Computed values

[DFT-r2SCAN] polar orthorhombic (Pca21) ZrO2 with Y on 6.25% of the cation sites, Si on 3.12% of the cation sites and compensating vacancies on 1.56% of the O sites, stress-free, one quasi-random Zr29Y2SiO63 cell, uniform polarization reversal with oxygen crossing the cation planes, through Pbcm (remark: not checked against measurements): ferroelectric switching energy barrier = 137.0 meV per formula unit, energy offset of the reversed-polarization state from the starting state, without dopant migration = 8.7 meV per formula unit, switched charge density along c divided by two (Ps) = 72.2 μC/cm2
[r2SCAN ΔSCF on r2SCAN+rVV10 geometries] clean (10-10)-oriented AlN surface, C atom (bonded to H and 2 C; one of 5 alike) of intact adsorbed aniline, adsorption density 1.08 nm⁻² (remark: its lab check passed, but had no case like this): binding energy Eb of the carbon 1s level with respect to the vacuum level of the surface without adsorbates (calibrated to one measured line) = 290.33 eV